Computed values

DFT-r2SCAN gives Y2Cu7Zn3 [P2/m, #10] an absorption of a small sphere in water (400 to 700 nm) of 31 μm²/μm³ and an absorption of a small sphere in water (700 to 1350 nm) of 2.9 μm²/μm³.
DFT-r2SCAN predicts that MnPt4Al3 [R-3m] has an absorption of a small sphere in water (400 to 700 nm) of 25 μm²/μm³ and an absorption of a small sphere in water (700 to 1350 nm) of 3.9 μm²/μm³.